First-principles data

When CdGa4MgO8 in F-43m, #216 is calculated with MACE-MPA-0 (machine-learned potential), the wavenumber of the lowest-lying optical phonon at the Brillouin zone centre (negative if imaginary) is 121.0 cm⁻¹.
When Sr2NbPbO6 in P4/mmm is calculated with MACE-MPA-0 (machine-learned potential), the wavenumber of the lowest-lying optical phonon at the Brillouin zone centre (negative if imaginary) is -213.4 cm⁻¹.
When TaV2W in Fm-3m, #225 is calculated with DFT-PBEsol, the wavenumber of the lowest-lying optical phonon at the Brillouin zone centre (negative if imaginary) is 153.9 cm⁻¹.
When Al4CoTi in R-3m, #166 is calculated with PET-OMat-S (machine-learned potential), the wavenumber of the lowest-lying optical phonon at the Brillouin zone centre (negative if imaginary) is 163.5 cm⁻¹.
We ran DFT-PBEsol on CuInO4Sc2 in P-6m2, #187 and found that its wavenumber of the lowest-lying optical phonon at the Brillouin zone centre (negative if imaginary) is 38.49 cm⁻¹.
We ran GFN1-xTB (tight binding) on C6Si5Ta in P3m1, #156 and found that its wavenumber of the lowest-lying optical phonon at the Brillouin zone centre (negative if imaginary) is 63.95 cm⁻¹.
When tetragonal WO3 in P4/ncc (at 8 GPa) is calculated with DFT-PBEsol, the wavenumber of the lowest-lying optical phonon at the Brillouin zone centre (negative if imaginary) is -73.02 cm⁻¹.
When unstrained CaF2 (Fm-3m) is measured, the electronic permittivity is 2.06. When fluorite CaF2 (-1.2% biaxial strain parallel to (001)) is calculated with DFT-PBEsol, the wavenumber of the lowest-lying optical phonon at the Brillouin zone centre (negative if imaginary) is 261.6 cm⁻¹ and the relative permittivity ε_r (electronic contribution, averaged over directions) is 2.327.
We ran GFN1-xTB (tight binding) on InP (strained +3.6% in shear between [110] and [001]) and found that its wavenumber of the lowest-lying optical phonon at the Brillouin zone centre (negative if imaginary) is 329.0 cm⁻¹.
We ran DFT (r2SCAN) on AlC2CuO6 in R-3, #148 and found that its wavenumber of the lowest-lying optical phonon at the Brillouin zone centre (negative if imaginary) is 98.76 cm⁻¹.
When Cl4IRb5 in P4/mmm, #123 (lattice fixed to that of Cs5Cl4I) is calculated with DFT-PBE, the wavenumber of the lowest-lying optical phonon at the Brillouin zone centre (negative if imaginary) is -27.42 cm⁻¹.
In experiments on unstrained Ga2MgO4 (spinel, Fd-3m), the refractive index is 2 (single crystal, at 300 nm, ellipsometry). When normal spinel Ga2MgO4 (-1% biaxial strain parallel to (001)) is calculated with DFT-PBEsol, the wavenumber of the lowest-lying optical phonon at the Brillouin zone centre (negative if imaginary) is 130.2 cm⁻¹, the relative permittivity ε_r (electronic contribution, averaged over directions) is 3.665, the directionally averaged long-wavelength refractive index is 1.915 and the birefringence (n_e − n_o) is 0.003.
When Co2Mn2N in P4/mmm, #123 is calculated with PET-OMat-S (machine-learned potential), the wavenumber of the lowest-lying optical phonon at the Brillouin zone centre (negative if imaginary) is 114.5 cm⁻¹.
We ran MACE-MPA-0 (machine-learned potential) on CdGa2O4 in R3m, #160 and found that its wavenumber of the lowest-lying optical phonon at the Brillouin zone centre (negative if imaginary) is 76.05 cm⁻¹.
We ran SevenNet-0 (machine-learned potential) on CrLuO3 in R-3c, #167 and found that its wavenumber of the lowest-lying optical phonon at the Brillouin zone centre (negative if imaginary) is -131.7 cm⁻¹.
We ran PET-OMAD-S+D3(BJ) (machine-learned potential) on Ga2InSb3 in I-4m2, #119 (-1.2% biaxial strain parallel to (100)) and found that its wavenumber of the lowest-lying optical phonon at the Brillouin zone centre (negative if imaginary) is 36.64 cm⁻¹.